AgPtO2 in P2/m
functional: HSE06
theoretical minimum direct band gap: 1.93 eV
theoretical band-gap energy (incl. SOC): 1.65 eV
theoretical minimum direct band gap with spin-orbit coupling: 1.88 eV

orthorhombic SrAuNpTe<sub>3</sub> in Cmcm, No. 63
functional: HSE06
theoretical minimum direct band gap: 1.02 eV

AlB6BiO18Sr6 in R-3, No. 148
functional: GW (G0W0@r2SCAN)
theoretical minimum direct band gap: 6.77 eV
renormalisation factor Z at the valence-band maximum: 0.80
QP renormalization factor Z<sub>CBM</sub>: 0.84
theoretical band-gap energy (incl. SOC): 5.72 eV
theoretical minimum direct band gap with spin-orbit coupling: 5.76 eV

orthorhombic SrGa<sub>2</sub>S<sub>4</sub> in Fddd, No. 70
functional: HSE06
theoretical minimum direct band gap: 4.01 eV
theoretical band-gap energy (incl. SOC): 3.99 eV
experiment: band gap = 4.4 eV (orthorhombic)

LiCaYBr6 in P-31c
functional: HSE06
theoretical minimum direct band gap: 5.35 eV
theoretical band-gap energy (incl. SOC): 5.08 eV
theoretical minimum direct band gap with spin-orbit coupling: 5.31 eV

monoclinic Ba<sub>2</sub>SrIn<sub>2</sub>As<sub>4</sub> in C2/m, No. 12
functional: GW (G0W0@r2SCAN)
theoretical minimum direct band gap: 0.93 eV
renormalisation factor Z at the valence-band maximum: 0.75
QP renormalization factor Z<sub>CBM</sub>: 0.77
theoretical band-gap energy (incl. SOC): 0.85 eV
theoretical minimum direct band gap with spin-orbit coupling: 0.92 eV

rhombohedral Rb<sub>3</sub>La<sub>3</sub>NpO<sub>8</sub> in R-3m, No. 166
functional: HSE06
theoretical minimum direct band gap: 3.13 eV

monoclinic NdPm<sub>2</sub>SmN<sub>4</sub> in P2/m, No. 10
functional: HSE06
remark: 4f levels left out
theoretical minimum direct band gap: 0.61 eV

monoclinic KBi(CO<sub>3</sub>)<sub>2</sub> in C2/c, No. 15
functional: HSE06
theoretical minimum direct band gap: 5.87 eV
theoretical band-gap energy (incl. SOC): 4.69 eV
theoretical minimum direct band gap with spin-orbit coupling: 4.72 eV

monoclinic Rb<sub>2</sub>LiPaTe<sub>4</sub> in P2/m, No. 10
functional: HSE06
theoretical minimum direct band gap: 1.66 eV
theoretical band-gap energy (incl. SOC): 1.43 eV
theoretical minimum direct band gap with spin-orbit coupling: 1.48 eV

monoclinic PdGeTe<sub>3</sub> in C2/m, No. 12
functional: r2SCAN+rVV10
theoretical minimum direct band gap: 0.30 eV
theoretical band-gap energy (incl. SOC): 0.32 eV

rhombohedral Ba<sub>3</sub>Pb<sub>2</sub>Cl<sub>10</sub> in R-3m, No. 166
functional: HSE06
theoretical minimum direct band gap: 5.07 eV
theoretical band-gap energy (incl. SOC): 3.99 eV
theoretical minimum direct band gap with spin-orbit coupling: 4.15 eV

monoclinic Ca<sub>2</sub>ZrTiN<sub>4</sub> in P2/m, No. 10
functional: r²SCAN
theoretical minimum direct band gap: 0.47 eV

CdC2O4·3H2O in P-1
functional: HSE06
theoretical minimum direct band gap: 5.42 eV
theoretical band-gap energy (incl. SOC): 5.39 eV

triclinic Cs<sub>3</sub>Ga<sub>3</sub>V<sub>4</sub>O<sub>16</sub> in P-1, No. 2
functional: HSE06
theoretical minimum direct band gap: 4.46 eV
theoretical band-gap energy (incl. SOC): 4.40 eV

monoclinic Na<sub>2</sub>YTiS<sub>4</sub> in P2/m, No. 10
functional: HSE06
theoretical minimum direct band gap: 1.99 eV

Ca3Co2Si4O14 in C2/c
functional: HSE06
theoretical minimum direct band gap: 2.87 eV

monoclinic C<sub>4</sub>H<sub>10</sub>Cl<sub>2</sub>CuN<sub>2</sub>O<sub>4</sub> in C2/c, No. 15
functional: HSE06
theoretical minimum direct band gap: 3.78 eV

monoclinic Fe<sub>2</sub>Pd(P<sub>2</sub>O<sub>7</sub>)<sub>2</sub> in P2<sub>1</sub>/c, No. 14
functional: r2SCAN+U
theoretical minimum direct band gap: 1.95 eV

monoclinic NiH<sub>6</sub>I<sub>2</sub> in C2/m, No. 12
functional: HSE06
theoretical minimum direct band gap: 2.67 eV
theoretical band-gap energy (incl. SOC): 2.38 eV
theoretical minimum direct band gap with spin-orbit coupling: 2.63 eV

orthorhombic FrLi<sub>2</sub>H<sub>3</sub> in Cmcm, No. 63
functional: HSE06
theoretical minimum direct band gap: 4.27 eV
theoretical band-gap energy (incl. SOC): 4.23 eV
theoretical minimum direct band gap with spin-orbit coupling: 4.23 eV

TbMoO4F in P21/c
functional: HSE06
remark: 4f levels left out
theoretical minimum direct band gap: 5.40 eV

rhombohedral K<sub>2</sub>NiP<sub>2</sub>O<sub>6</sub> in R-3m, No. 166
functional: r2SCAN+U
theoretical minimum direct band gap: 3.88 eV

tetragonal TlMnBr<sub>2</sub>F in P4/mmm, No. 123
functional: HSE06
theoretical minimum direct band gap: 2.80 eV
theoretical band-gap energy (incl. SOC): 2.47 eV

LBO (LiB<sub>3</sub>O<sub>5</sub>)
functional: r²SCAN
theoretical minimum direct band gap: 7.17 eV
experiment: band gap = 7.78 eV (298 K, direct)

Sr2AgNpS5 in Cmc21
functional: HSE06
theoretical minimum direct band gap: 0.86 eV

NaPrS2 in R-3m
functional: HSE06
remark: 4f levels left out
theoretical minimum direct band gap: 3.66 eV

orthorhombic NaMg<sub>2</sub>InF<sub>8</sub> in Cmmm, No. 65
functional: HSE06
theoretical minimum direct band gap: 7.30 eV
theoretical band-gap energy (incl. SOC): 7.30 eV

tetragonal Tl<sub>4</sub>OsO<sub>5</sub> in I4, No. 79
functional: HSE06
theoretical minimum direct band gap: 1.44 eV
theoretical band-gap energy (incl. SOC): 1.33 eV
theoretical minimum direct band gap with spin-orbit coupling: 1.43 eV

Li(H2SO4)3(HSO4) in P1
functional: HSE06
theoretical minimum direct band gap: 8.20 eV
theoretical band-gap energy (incl. SOC): 8.15 eV

tetragonal CuAlGeTe<sub>4</sub> in I-4, No. 82
functional: HSE06
theoretical minimum direct band gap: 1.33 eV
theoretical band-gap energy (incl. SOC): 0.53 eV
theoretical minimum direct band gap with spin-orbit coupling: 1.05 eV

monoclinic KYb(NH<sub>2</sub>)<sub>4</sub> in C2/c, No. 15
functional: r²SCAN
theoretical minimum direct band gap: 0.79 eV
theoretical band-gap energy (incl. SOC): 0.64 eV